Computed values

α-quartz SiO2 [P3221, #154], H_i, most favourable atomic arrangement for each defect charge | HSE06 (remark: energies and stresses disagree on it; not checked against measurements) | relaxation volume of the defect with charge +1, electron chemical potential at the VBM -1.2 Å³ | relaxation volume in charge state +1 with the Fermi level at the conduction band minimum 15.6 Å³
zinc-blende ZnSe [F-43m], Be on Zn's site, neutral | r²SCAN + T-matrix and Boltzmann transport (remark: this method missed its lab check; a lower structure may have been missed; this charge state may not be the stable one) | critical defect concentration for a 10% drop in κL at 300 K 5.9e+19 cm^-3
amorphous Al2O3 with 7.2 OH per nm², etch step *Al + *OH + HCl(g) → *Al-Cl + H2O(g) (HCl turning OH into H2O), 1.11 nm² cell | rev-vdW-DF2//r²SCAN+rVV10 (remark: not checked against measurements; a higher saddle may lie on the way; one patch of a glass that a learned potential made; the saddle covers only a later part of the step; the surface is metastable, as it has a lower form) | activation energy from the initial state 0.32 eV | transition-state energy vs. reactants at infinite separation -0.42 eV | max_(i<j) (Ej − Ei) along the reaction path, including desorption 0.33 eV
(110) surface of tantalum carrying 3.3 Cl per nm² on the terrace, etch step *TaCl + *Cl → TaCl2(g) (the Ta is an adatom, and takes Cl from the terrace), A = 1.23 nm² per surface cell | r²SCAN+rVV10 (remark: not checked against measurements; the open-shell product is less sure) | energy of reaction with the products at infinite separation 5.54 eV | E_des(product) 5.66 eV
amorphous In-Ga oxide (In:Ga = 1:1), In atom (neighbours O at 2.08, 2.14, 2.26, 2.33 and 2.41 Å; H at 1.78 Å; nearest metal Ga at 2.92 Å; 1.78 Å from the defect) at interstitial H (charge -1; as H on metal; nearest metals In at 1.8 Å, Ga at 2.1 Å, In at 2.3 Å, Ga at 3.3 Å and In at 3.4 Å) | LAK ΔSCF on r²SCAN geometries (remark: not checked against measurements; a learned potential made the glass; usually not the lowest form at this charge; without the cell's charged background, about 0.2 eV higher per unit of positive charge) | ΔBE(In 3d) relative to the In mean in the defect-free film -0.44 eV
Ta_Co in CoSi2(111) (Si-terminated, site depth 3.8 Å), optimized geometry has Ta off its nominal site | rev-vdW-DF2 | height of the tantalum atom over the uppermost atoms of the pristine surface -2.93 Å | distance of Ta from the ideal lattice position 0.85 Å | distance from the tantalum atom to its nearest silicon neighbor 2.47 Å | atoms-in-molecules (AIM) charge of tantalum 0.77 e | largest host-lattice atomic displacement u_max 1.14 Å
In-Ga-Zn oxide (amorphous, 5:1:3 metal atomic ratio), O atom (bonded to 2 In and 1 Zn; to 2 In and 2 Zn without the defect; 1.77 Å from the defect) at interstitial H (charge -1; as a hydroxyl; nearest metals Zn at 2.6 Å, In at 2.8 Å, In at 2.9 Å, In at 3.1 Å and In at 3.1 Å) | LAK on r²SCAN geometries (remark: such values missed their lab check; a learned potential made the glass; metals trap two of the electrons, and in HSE06 such forms are almost never as stable as charge +1; includes a lasting rearrangement of the glass) | ¹⁷O QCC (C_Q) 3.27 MHz
clean TiN(100), (2,4-dimethylpentadienyl)(ethylcyclopentadienyl)ruthenium adsorbed, lateral cell area 1.16 nm², under 10 Pa of gas | transition-state theory on optB88-vdW//r²SCAN+rVV10 (remark: not checked against measurements) | log10 of the equilibrium fractional coverage by the intact molecule at 250 °C, ignoring reactions -3.1
hydrogenated amorphous silicon carbonitride (SiCN:H) with 39% H (modelled as Si36N22C28H54), reaction Si-CH3 + NH3 → Si-NH2 + CH4 of one molecule with one Si-CH3 bond, at one 1.87 Å bond picked as typical, with the attacked Si bonded to 2 N and 2 C, and the leaving C to 3 H and 1 Si at angles of 110°, 111° and 113° to the bond, before the molecule comes | r²SCAN+rVV10 (remark: the glass is a bond-switching model) | Bader charge on Si at the site of attack 2.95 e | Bader charge on the leaving C atom -0.74 e
In-Ga-Zn oxide (amorphous, 2:1:2 metal atomic ratio), O atom (bonded to 2 In, 1 Ga and 1 Zn; 3.16 Å from the defect) at an O vacancy (charge 0; the missing O was bonded to 1 In and 3 Zn; nearest metals Zn at 1.5 Å, Zn at 1.6 Å, In at 2.0 Å, Zn at 3.1 Å and Ga at 3.6 Å) | LAK on r²SCAN geometries (remark: such values missed their lab check; a learned potential made the glass) | ¹⁷O QCC (C_Q) -1.85 MHz
In-Ga-Zn oxide (amorphous, 5:1:6 metal atomic ratio), In atom (bonded to 6 O at 2.12 to 2.32 Å), pristine, quenched model 3 | r2SCAN (remark: such values missed their lab check, which had only other elements; a learned potential made the glass) | quadrupole coupling constant C_Q of ¹¹⁵In 183 MHz | quadrupolar asymmetry parameter ηQ 0.61
Ti5Si3 [P63/mcm, #193], Ni_i | RPBE on r²SCAN geometries (remark: not checked against measurements; a lower electronic state may exist) | dissolution energy of Ni, referenced to bulk Ni 0.47 eV
gas-phase DI process e⁻ + SbO2(OH) → 2e⁻ + SbO2⁺ + OH | B2GP-PLYP-D3(BJ)//ωB97X-D3(BJ) (remark: not checked against measurements; a ground state's spin is unsure) | thermochemical reaction threshold ΔE(0 K) 13.15 eV
dissociation of adsorbed CH3CH2CH into adsorbed CH3CH2C and H on Ru(10-11) | r²SCAN+rVV10//rev-vdW-DF2 (remark: not checked against measurements) | reaction energy with each species adsorbed separately -1.04 eV
uncovered Pt(111) substrate, one impact of a neutral 6.8 eV Xe atom, projectile launched 45° from the normal, aimed to miss one top-layer platinum atom by 0.94 Å and another by 1.90 Å, 0 K substrate, taken when the projectile feels the strongest force | PBEsol on r²SCAN geometries (remark: not checked against measurements; one trajectory, not a mean) | E_pot − E_pot(slab at rest, projectile at ∞) 1.24 eV
SiN:H (amorphous, H content 20 at.%, model Si44N62H26), reaction Si-N + HF → Si-F + H-N of one molecule with one Si-N bond, at one 1.79 Å bond picked for a low transition state, with the attacked Si bonded to 1 H and 3 N, and the leaving N to 1 H and 2 Si at angles of 109° and 136° to the bond | rev-vdW-DF2 on r²SCAN+rVV10 geometries (remark: the same calculation in r2SCAN+rVV10 missed its lab check on reaction energies; the glass is a bond-switching model; the molecule falls apart with no barrier) | net reaction energy E_rxn (reference: molecule in vacuum and empty glass matrix, negative values favorable) -1.43 eV
gaseous Zn(MeCp)2, name: bis(methylcyclopentadienyl)zinc | ωB97M-V without VV10//ωB97X-D3(BJ) (remark: not checked against measurements) | α_iso (static, electronic) 23.3 Å³
Ru5Si3 [Pbam], r2SCAN structure, axes c < a < b | r²SCAN+SOC | G/A (ballistic) across (001) 0.607 ×10¹⁵ S/m² | G/A (ballistic) across (100) 0.345 ×10¹⁵ S/m² | G/A (ballistic) across (010) 0.333 ×10¹⁵ S/m² | G/A (ballistic) across (110) 0.339 ×10¹⁵ S/m² | G/A (ballistic) across (101) 0.539 ×10¹⁵ S/m² | G/A (ballistic) across (011) 0.581 ×10¹⁵ S/m²
gaseous CrOBr2⁺, doublet, cation of: dibromooxochromium | r²SCAN-D4//ωB97X-D3(BJ) | ΔE_elec (quartet − doublet) 0.88 eV
single Pd adatom on a free-standing pristine InSe monolayer | r²SCAN+rVV10 (remark: not checked against measurements; a trap on the path costs more to leave) | trans-sheet penetration energy barrier measured from the as-landed position 0.30 eV
additional O atom in a-Ta50N32O18, strongest binding site in one cell, Ta neighbor distances 2.00/2.09/2.11/2.17 Å | r2SCAN (remark: a learned potential made the glass) | wavenumber of the lowest of three localised oxygen modes in a rigid host 402 cm⁻¹ | second-highest of the three vibrational frequencies of O in the frozen host 517 cm⁻¹ | O vibrational frequency (frozen host, highest of three modes) 644 cm⁻¹
the reaction Al(CH3)3* → Al(CH3)2* + CH3* on Al-terminated θ-CuAl2(001) precovered with 2.2 hfac per nm², 1.83 nm² cell, hfac: hexafluoroacetylacetonate | r²SCAN+rVV10//rev-vdW-DF2 (remark: the same calculation in rev-vdW-DF2 missed its lab check on clean surfaces' barriers; the layer rearranges into a lower form than its reference; the surface itself rearranges; counts from the reactant's rearranged layer; the search may have missed a lower arrangement of the layer) | reaction barrier measured from the adsorbed reactant 0.41 eV
gas-phase reaction IrCp(chd) → IrCp + chd, chd: 1,3-cyclohexadiene | a collision-limit estimate on ωB97M-V//PBE0-D3(BJ) (remark: not checked against measurements) | log₁₀ of the upper-bound high-pressure-limit rate coefficient in s⁻¹ at 200 °C -29.3 | log₁₀ of the upper-bound high-pressure-limit rate coefficient in s⁻¹ at 300 °C -20.5 | log₁₀ of the upper-bound high-pressure-limit rate coefficient in s⁻¹ at 400 °C -14.4
amorphous oxide of In and Zn in the atomic ratio 1:1, O atom (neighbours Zn at 1.97 Å (which has 4 O), In at 2.10 Å (5 O), In at 2.14 Å (5 O), In at 2.62 Å (5 O); 2.54 Å from the defect) at an O vacancy holding two H (charge 0; as two H on metals; the missing O was bonded to 3 In and 1 Zn; nearest metals Zn at 1.9 Å, In at 2.1 Å, In at 2.2 Å, In at 2.7 Å and Zn at 3.2 Å) | r²SCAN ΔSCF (remark: not checked against measurements; a learned potential made the glass) | ΔBE(O 1s) relative to the O mean in the defect-free film -0.17 eV
amorphous HfO2 with 6.7 OH per nm², H2O adsorbed on a full inhibitor layer of (diethylamino)trimethylsilane (bound by SiMe3(NEt2) + H* → SiC3H9* + C4H11N; 2.5 per nm²), 1.19 nm² cell | ωB97M-V//r²SCAN+rVV10 (remark: r2SCAN+rVV10 missed its lab check on layers' densities and losses; one patch of a glass that a learned potential made) | molecular ΔE_ads (negative for binding) -0.75 eV
the gas-phase protolysis WOCl4 + H2O2 → WO(OOH)Cl3 + HCl | ωB97X-D3(BJ) | entropy change of the reaction at 298 K and 1 bar -12.6 J/(mol K) | ZPE correction to ΔH_rxn -8.6 kJ mol⁻¹
reaction MoO2Cl2* + H* → MoO2Cl* + HCl* on Mo/Si-terminated tetragonal MoSi2(110) | harmonic transition-state theory on rev-vdW-DF2 (remark: this method missed its lab check on barriers; probably too high; only an estimate, as no saddle converged) | log10 k_fwd (s⁻¹ per site, unit coverages) at 200 °C -2.6 | log10 k_fwd (s⁻¹ per site, unit coverages) at 300 °C 0.5 | log10 k_fwd (s⁻¹ per site, unit coverages) at 400 °C 2.7 | log10 of the reverse reaction rate per site in s⁻¹ at unit coverages and 300 °C 10.3
C dangling bond back-bonded to three Si atoms near the Al2O3/4H-SiC(0001) interface, 1.0 Å into the 4H-SiC from interface 2, the C face, (000-1), of 4H-SiC against Al2O3, total charge 0, reaction: among the atoms of C• + H2, a step that breaks C-H and Al-H and forms C-H, Al-H and Al-H | LC-ωPBE (remark: one path at one site in one model; the dangling bond's spin starts on another atom; an end point may not be fully relaxed; the same calculation in HSE06 missed its lab check) | final-state energy relative to the isolated neutral dangling bond and gas-phase H2 0.88 eV | reaction energy ΔEr with non-interacting reactants and non-interacting products 0.21 eV
In-Ga-Zn oxide (amorphous, 2:1:1 metal atomic ratio), Ga atom (neighbours O at 1.89, 1.92, 1.99 and 2.08 Å; H at 1.58 Å; nearest metal Zn at 2.88 Å; 1.58 Å from the defect) at an O vacancy holding two H (charge 0; as two H on metals; the missing O was bonded to 2 Ga and 1 Zn; nearest metals Ga at 1.9 Å, Zn at 1.9 Å, Ga at 2.2 Å, Ga at 2.8 Å and In at 3.6 Å) | LAK on r²SCAN geometries (remark: such values missed their lab check; a learned potential made the glass; includes a lasting rearrangement of the glass; the sign means little, as η is near 1) | ⁷¹Ga quadrupole coupling constant (C_Q) -22.2 MHz | quadrupolar asymmetry parameter ηQ 0.98
Al3V [I4/mmm, #139], D0_22 structure, 0.2 at.% excess V | PBEsol + transition-state theory with r²SCAN vibrations (remark: the same calculation in r2SCAN missed its lab check on diffusion in compounds; a lower path may exist) | Arrhenius activation energy of the c-axis mass-transport diffusion coefficient of complete formula units (not a tracer coefficient) at 300 °C 2.56 eV | lg(D∥c/(cm²/s)) for net, non-tracer transport of complete formula units, T = 100 °C -37.2 | lg(D∥c/(cm²/s)) for net, non-tracer transport of complete formula units, T = 300 °C -25.0 | lg(D∥c/(cm²/s)) for net, non-tracer transport of complete formula units, T = 400 °C -21.7
gaseous Zr(O)H⁺, cation of: hydridooxozirconium | ωB97M-V//ωB97X-D3(BJ) | multiplicity of the electronic ground state 1
barium-doped tetragonal Hf0.5Zr0.5O2 (space group P42/nmc) with Ba on 6.25% of its cation sites and compensating vacancies on 3.12% of its O sites, in-plane cell vectors of the polar phase's (111) plane scaled by +2% biaxial strain, own orientation of lowest energy, one special quasi-random Hf15Zr15Ba2O62 cell | r2SCAN (remark: not checked against measurements; the tetragonal cell is distorted, and is tetragonal only on average) | shortest lattice parameter of the pseudocubic cell 5.162 Å | intermediate pseudocubic lattice parameter 5.192 Å | pseudocubic long-axis length 5.269 Å